First-principles data

According to r²SCAN+rVV10, a shorted capacitor of polar (Pca21) Hf0.5Zr0.5O2 (111) between Ni(111) electrodes (6 cation planes thick, ordered alloy, fcc Ni strained to fit the film, abrupt single-domain model, polarization counted from cubic fluorite, at the interface that the polarization points away from) (remark: not checked against measurements) has a density of atomic contacts across the interface between film-side Hf and electrode-side Ni of 13.3 per nm², a minimum d(Hf–Ni) across the interface (film Hf, electrode Ni) of 2.86 Å and a mean interfacial bond length between film Hf and electrode Ni of 3.16 Å.